First-principles data

At the HSE06 ΔSCF on r2SCAN+rVV10 geometries level, a surface F atom (bonded to In; level with the surface's top heavy atom) of fluorinated bixbyite In2O3(111) slab with 10.1 F atoms per nm² of surface (remark: its lab check passed, but had no case like this; one of several forms of this termination) shows a F 1s core ionization energy (vacuum-level reference, calibrated using one measured peak) of 688.62 eV. At the r2SCAN-D4//ωB97X-D3(BJ) level, the gas-phase EI fragmentation CHFI + e⁻ → [CFI]⁺ + H + 2e⁻ (remark: not checked against measurements) shows a thermochemical threshold at 0 K of 12.56 eV.